We ran r2SCAN+rVV10 on the etch step (*O)2SiF2 + COF2(g) → (*O)SiF3 + *OCOF (COF2 breaking the Si-O back bond; once the site has reacted with 1 HF) on amorphous SiO2 with 4.1 F per nm² (at the Si that starts bonded to F at 1.56, F at 1.57, O at 1.60 and O at 1.60 Å, whose 1.60 Å bond breaks, 1.45 nm² cell) (remark: one patch of a glass that a learned potential made; one site of one small amorphous model; the surface is metastable, as it has a lower form) and found that its Si-F distance at the transition state (a bond that the reaction forms) is 1.81 Å, its O-C distance at the transition state (a bond that the reaction forms) is 1.75 Å, its F-C distance at the transition state (a bond that the reaction breaks) is 1.71 Å, its Si-O distance at the transition state (a bond that the reaction breaks) is 1.74 Å and its lower bound on the transition state's imaginary frequency is 297 cm-1.